Simulation summary

crystal; case; theory; remark; result
low-density amorphous InGaZnO4 (4.75 g/cm³); "O atom (bonded to 3 In and 1 Ga; 3.56 Å from the defect) at interstitial H (charge +1; as a hydroxyl; nearest metals In at 2.8 Å, In at 2.8 Å, Ga at 2.8 Å, In at 2.9 Å and Ga at 2.9 Å)"; r2SCAN; "such values missed their lab check; a learned potential made the glass"; "C_Q(¹⁷O) -0.65 MHz; EFG asymmetry parameter η 0.80"
indium zinc oxide (amorphous, 2 In per 1 Zn); O atom (bonded to 2 In and 2 Zn at 1.96 to 2.14 Å), no defects, quench #1; LAK on r2SCAN geometries; "such values missed their lab check; a learned potential made the glass"; C_Q(¹⁷O) 2.40 MHz
amorphous 5:1:6 indium-gallium-zinc oxide; "O atom (bonded to 3 In and 1 Zn; 3.82 Å from the defect) at interstitial H (charge -1; as H on metal; nearest metals In at 1.8 Å, Zn at 2.2 Å, Zn at 2.5 Å, Zn at 3.2 Å and In at 3.3 Å)"; LAK on r2SCAN geometries; "such values missed their lab check; a learned potential made the glass; usually not the lowest form at this charge"; C_Q(¹⁷O) -1.56 MHz
amorphous In-Ga-Zn oxide (In:Ga:Zn = 3:2:1); "O atom (bonded to 3 In and 1 Zn; 3.00 Å from the defect) at an O vacancy holding one H (charge +1; as H on metal; the missing O was bonded to 2 In and 2 Ga; nearest metals In at 2.0 Å, Ga at 2.3 Å, In at 2.3 Å, Ga at 2.4 Å and In at 2.9 Å)"; LAK on r2SCAN geometries; "such values missed their lab check; a learned potential made the glass"; C_Q(¹⁷O) -2.41 MHz